ZnInAsSe (R3m, no. 160); AMSET without the carriers' screening of phonons (r²SCAN's bands fitted to HSE06's, with spin-orbit coupling); mobility of holes at 600 K by AMSET: 53 cm²/(V s); peak power factor with holes at 600 K by AMSET: 11.4 μW/(cm K²); Seebeck coefficient with 10¹⁹ holes per cm³ at 600 K by AMSET: 303 μV/K; peak figure of merit with holes at 600 K for an assumed lattice: 0.39; mobility of holes at 600 K by AMSET along the second-best axis: 75 cm²/(V s); rate at which polar phonons scatter holes in the pure crystal at 600 K: 74.8 per ps
In₂AsP (I-42d, no. 122), temperature: 600, carriers: holes, doping: 19; AMSET, without screening, in r²SCAN with spin-orbit coupling; mobility of holes at 600 K by AMSET: 60 cm²/(V s); Seebeck coefficient with 10¹⁹ holes per cm³ at 600 K by AMSET: 393 μV/K; peak power factor with holes at 600 K by AMSET: 35.6 μW/(cm K²)
Ca₃SnF₂ (Pnma, no. 62), temperature: 600, bands: hse06, carriers: holes, doping: 19; AMSET without the carriers' screening of phonons (r²SCAN's bands fitted to HSE06's, with spin-orbit coupling); mobility of holes at 600 K by AMSET: 2 cm²/(V s); mobility of holes at 600 K by AMSET along the second-best axis: 2 cm²/(V s); share of polar phonons in the pure crystal's scattering of holes at 600 K: 93 %; rate at which polar phonons scatter holes in the pure crystal at 600 K: 427.2 per ps; mobility with 10¹⁹ holes per cm³ at 600 K by AMSET: 2 cm²/(V s); conductivity with 10¹⁹ holes per cm³ at 600 K by AMSET: 3 S/cm
LiZn₂InTe₄ (I-42m, no. 121); AMSET without the carriers' screening of phonons (r²SCAN's bands fitted to HSE06's, with spin-orbit coupling); mobility of holes at 600 K by AMSET: 29 cm²/(V s); peak power factor with holes at 600 K by AMSET: 12.4 μW/(cm K²); Seebeck coefficient with 10¹⁹ holes per cm³ at 600 K by AMSET: 371 μV/K; peak figure of merit with holes at 600 K for an assumed lattice: 0.52; mobility of holes at 600 K by AMSET along the second-best axis: 28 cm²/(V s); rate at which polar phonons scatter holes in the pure crystal at 600 K: 106.1 per ps
lithium gallium sulfide (Pna2₁, no. 33); AMSET without the carriers' screening of phonons (r²SCAN's bands fitted to HSE06's, with spin-orbit coupling); mobility of holes at 600 K by AMSET: 5 cm²/(V s); peak power factor with holes at 600 K by AMSET: 4.5 μW/(cm K²); Seebeck coefficient with 10¹⁹ holes per cm³ at 600 K by AMSET: 432 μV/K; peak figure of merit with holes at 600 K for an assumed lattice: 0.22; mobility of holes at 600 K by AMSET along the second-best axis: 4 cm²/(V s); rate at which polar phonons scatter holes in the pure crystal at 600 K: 252.7 per ps
Ga2SiSe (I-42d); AMSET without the carriers' screening of phonons (r²SCAN's bands fitted to HSE06's, with spin-orbit coupling); mobility of holes at 600 K by AMSET: 42 cm²/(V s); peak power factor with holes at 600 K by AMSET: 47.1 μW/(cm K²); Seebeck coefficient with 10¹⁹ holes per cm³ at 600 K by AMSET: 449 μV/K; peak figure of merit with holes at 600 K for an assumed lattice: 1.18; mobility of holes at 600 K by AMSET along the second-best axis: 43 cm²/(V s); rate at which polar phonons scatter holes in the pure crystal at 600 K: 63.7 per ps
IrSbTe (P2₁3, no. 198), temperature: 600, bands: hse06, carriers: holes, doping: 19; AMSET without the carriers' screening of phonons (r²SCAN's bands fitted to HSE06's, with spin-orbit coupling); mobility of holes at 600 K by AMSET: 99 cm²/(V s); mobility of holes at 600 K by AMSET along the second-best axis: 99 cm²/(V s); share of polar phonons in the pure crystal's scattering of holes at 600 K: 89 %; rate at which polar phonons scatter holes in the pure crystal at 600 K: 38.4 per ps; mobility with 10¹⁹ holes per cm³ at 600 K by AMSET: 82 cm²/(V s); conductivity with 10¹⁹ holes per cm³ at 600 K by AMSET: 132 S/cm
CsPN₂ (C2/c, no. 15); AMSET without the carriers' screening of phonons (r²SCAN's bands fitted to HSE06's, with spin-orbit coupling); mobility of holes at 600 K by AMSET: 0.0 cm²/(V s); peak power factor with holes at 600 K by AMSET: 2.3 μW/(cm K²); Seebeck coefficient with 10¹⁹ holes per cm³ at 600 K by AMSET: 566 μV/K; peak figure of merit with holes at 600 K for an assumed lattice: 0.13; mobility of holes at 600 K by AMSET along the second-best axis: 0.0 cm²/(V s); rate at which polar phonons scatter holes in the pure crystal at 600 K: 1587.4 per ps